Computed values

| Crystal | Space group | Case | Method | Remark | Result |
|---|---|---|---|---|---|
| Y3IrPt2Sn3 | P-62m, hexagonal | - | PBEsol+SOC | - | T_c assuming an effective Coulomb repulsion μ* of 0.10 0.00 K; T_c assuming an effective Coulomb repulsion μ* of 0.16 0.00 K |
| K4V2O7 | C2/m, monoclinic | - | r2SCAN meta-GGA | - | distance to the convex hull 0.0 meV atom⁻¹; cohesive energy E_c 4.98 eV atom⁻¹; crystallographic density D_x 2.72 g/cm3 |
| CoGeTeO6 | P-31c, trigonal | - | r²SCAN+U and HSE06 | - | wavenumber of the most intense infrared band 546 1/cm; absolute infrared intensity of the most intense band 2140 km/mol; combined IR intensity of all vibrational modes 5704 km/mol; highest longitudinal-optic (LO) polar mode frequency 752 1/cm |
| SrIr2 | Fd-3m, cubic | - | r2SCAN meta-GGA | - | average second-order on-site IFC of Sr atoms 114 N/m; average second-order on-site IFC of Ir atoms 121 N/m |
| LiNbO2 | P63/mmc, hexagonal | - | r²SCAN+SOC | - | intrinsic charge-carrier density (n_i, 900 K) 3.4e+15 per cm³ |
| Cu2MnSiS4 | Pmn21 | at 300 K | r2SCAN meta-GGA | - | lattice contribution to the thermal conductivity along a within one grain of size 100 nm 2.2 W/(m·K); κ_L along b in a single 100 nm grain 1.9 W/(m·K); grain-interior phonon thermal conductivity parallel to c at 100 nm grain size 2.3 W/(m·K) |
| CuAlTeS | Cc, monoclinic | - | r2SCAN meta-GGA | - | 1D u_rms(Cu) at 0 K 0.053 Å; 1D u_rms(Al) at 0 K 0.053 Å; 1D u_rms(Te) at 0 K 0.038 Å; 1D u_rms(S) at 0 K 0.050 Å |
| K3Ca2RuO6 | C2/m, monoclinic | - | r2SCAN meta-GGA | - | average second-order on-site IFC of K atoms 59 N/m; average second-order on-site IFC of Ca atoms 149 N/m; average second-order on-site IFC of Ru atoms 475 N/m; average second-order on-site IFC of O atoms 150 N/m |
| MoSeS | P-6m2, hexagonal | electrons in the conduction band | r²SCAN+SOC | The undoped crystal's own electrons and holes change the coefficient by 10 μV/K or more up to 10¹⁸ per cm³ at 600 K and up to 10¹⁹ at 900 K, and the second set's often at heavier doping and lower temperature too. Those values hang on the gap, and on giving electrons and holes the same relaxation time. r2SCAN usually makes a gap too narrow. HSE06 gives these bands a gap of 0.97 eV | Seebeck coefficient S at T = 600 K and doping concentration 1e+18 cm⁻³ -550 μV/K; Seebeck coefficient S at T = 600 K and doping concentration 1e+19 cm⁻³ -397 μV/K; Seebeck coefficient S at T = 600 K and doping concentration 1e+20 cm⁻³ -200 μV/K; Seebeck coefficient S at T = 600 K and doping concentration 1e+21 cm⁻³ -56 μV/K |
| gunningite (ZnSO4·H2O) | - | - | r2SCAN meta-GGA | - | specific heat at constant volume at 298 K 0.713 J g⁻¹ K⁻¹ |
| anti-Ruddlesden-Popper Ba4Bi2O | - | hole transport | HSE06+SOC | - | maximum S²σ/τ at room temperature 4.3 ×10¹⁰ W/(m K² s); maximum S²σ/τ at 600 K 8.9 ×10¹⁰ W/(m K² s); maximum S²σ/τ at 900 K 14 ×10¹⁰ W/(m K² s) |
| CuNO3 | R-3c, rhombohedral | - | r2SCAN meta-GGA | - | F_vib including zero-point energy at 50 K 87 meV atom⁻¹; F_vib including zero-point energy at 100 K 85 meV atom⁻¹; F_vib including zero-point energy at 200 K 73 meV atom⁻¹; F_vib including zero-point energy at 298 K 55 meV atom⁻¹; F_vib including zero-point energy at 600 K -34 meV atom⁻¹; F_vib including zero-point energy at 1000 K -204 meV atom⁻¹ |
| Y3Mg2Sb3O14 | R-3m, rhombohedral | hole transport | r²SCAN+SOC | - | maximum S²σ/τ at room temperature 31 ×10¹⁰ W/(m K² s); maximum S²σ/τ at 600 K 40 ×10¹⁰ W/(m K² s); maximum S²σ/τ at 900 K 40 ×10¹⁰ W/(m K² s) |
| Ba4In2Te2S5 | P4/mbm, tetragonal | - | r²SCAN+rVV10 | without LO-TO splitting | highest Γ-point phonon frequency 357 1/cm |
| KCu2H3P2O8F2 | C2/m, monoclinic | - | PBEsol+U | has imaginary modes; without LO-TO splitting | highest Γ-point phonon frequency 3600 1/cm |
| Rb2HgO2 | I4/mmm, tetragonal | evaluated at temperature T = 300 K | r2SCAN meta-GGA | - | 100 × F_cubic/F_harmonic at classical thermal displacements 24; percentage contribution of four-phonon processes to the scattering of heat-carrying phonons 15; coherences' conductivity κ_C as a percentage of total lattice thermal conductivity 6 |